First-principles data

compound	space group	system	method	electron effective mass [m_e]
BeTlSbCl6	P3	sheet, 1 layer	HSE06	4.68